DFT results

Q: What does DFT-PBE give for monoclinic ScLuTa₂O₈ (P2, #3) (uniaxial strain ε = +3% along [001])?
A: The hole mass (harmonic mean over directions) is 2.598 m_e, the energy relative to the unstrained cell is 6.717 meV/atom and the uniaxial stress, positive in tension is 6.044 GPa.

Q: What does DFT-PBEsol give for tetragonal ZrSi₅N₈ (I4̄, #82) (remark: doubtful)?
A: The hole mass (harmonic mean over directions) is 1.602 m_e.

Q: What does DFT-r2SCAN give for Sr2AlNbO6 (P4/mmm) (remark: doubtful)?
A: The hole mass (harmonic mean over directions) is 1.274 m_e.

Task: estimate the DFT-PBE result for GaAl2P3 (Cc) (+1.2% biaxial strain in the (010) plane).
Answer: hole mass (harmonic mean over directions) 0.298 m_e, energy relative to the unstrained cell 3.106 meV/atom and mean in-plane stress, positive in tension 2.021 GPa

Q: What does rSCAN give for trigonal InGa₃Al₂N₆ (P3m1, #156)?
A: The hole mass (harmonic mean over directions) is 0.677 m_e.

Q: What does DFT-PBEsol give for cubic Mn₂AlTaO₆ (Fm3̄m, #225) (lattice fixed to that of Mg₂AlTaO₆)?
A: The hole mass (harmonic mean over directions) is 1.482 m_e and the largest spin moment on one atom is 4.538 μB.

Task: estimate the DFT-r2SCAN result for Ga5InN6 (R3).
Answer: hole mass (harmonic mean over directions) 0.440 m_e

Task: estimate the TASK result for K2CuSb (Cmcm) (+1% biaxial strain in the (001) plane).
Answer: hole mass (harmonic mean over directions) 1.964 m_e

Q: What does DFT (LDA) give for MgWO4 (I41/amd)?
A: The hole mass (harmonic mean over directions) is 3.087 m_e.

Task: estimate the GLLB-SC result for orthorhombic MgCdHF₃ (Cmcm, #63) ((001) biaxial strain, ε_∥ = +1.5%, ε_⊥ = 0).
Answer: hole mass (harmonic mean over directions) 3.112 m_e

Q: What does DFT-PBEsol give for monoclinic ZnInGaTe₄ (C2, #5) (remark: doubtful: it relaxed to a cell whose proportions differ from the given one's by over 8%)?
A: The hole mass (harmonic mean over directions) is 0.179 m_e, the shear modulus (Hill average) is 18.72 GPa, the Young's modulus (Hill average) is 47.15 GPa, the elastic constant C11 is 50.67 GPa and the elastic constant C12 is 29.41 GPa.

Q: What does PBE+D3 give for Al2AsSb (P3m1)?
A: The hole mass (harmonic mean over directions) is 0.235 m_e.